Simulation summary

With r²SCAN, we obtain for orthorhombic K₂Li₂SnTe₄ [Fmm2, orthorhombic] (+1.2% (001) biaxial strain) a static εr of 9.8.

With PBEsol, we obtain for orthorhombic MgSeTe₄Zn₄ [Imm2, orthorhombic] (uniaxially strained by +2.4% along [001]) (remark: doubtful) a static εr of 10.9.